Crystal, Symmetry, System, Functional, Calculated electronic band gap [eV]
V5Cr4, I4/mmm, "(110) surface, 12.3 Å film", r²SCAN, 0.00
orthorhombic CrPt₅, "Cmmm, No. 65", -, HISS, 0.00
monoclinic AuNbS₃, "P2₁/m, No. 11", "two-dimensional crystal, 2 layers", r2SCAN+rVV10, 0.24
hexagonal Al₆FeSi₂(101̄0) surface, "P6̄2m, No. 189", 17.3 Å film, BEEF-vdW, 0.00
monoclinic CdCu₂S₃SeSi, "Cm, No. 8", -, r²SCAN, 1.24
trigonal As₂SSc₃(101̄0) surface, "P3̄m1, No. 164", 16.3 Å film, HSE, 0.00
H₂Ta, -, "film with its surfaces parallel to the (111) planes, about 10 Å thick, with N for the outermost H", HSE12, 0.00
In3BiTe4, I4/mmm, "(100) surface, 12.5 Å film", HSE, 0.00
tetragonal SiV₇(1 0 0) surface, "I4/mmm, No. 139", 6.3 Å film, LDA, 0.00
tetragonal AlBaGa₃(1 0 0) surface, "I4mm, No. 107", 13.6 Å film, HSE, 0.00
tetragonal Au₈Ni, "I4/mmm, No. 139", -, HSE, 0.00
tetragonal Ga₂S₂Se, "I4₁md, No. 109", -, DSH, 4.13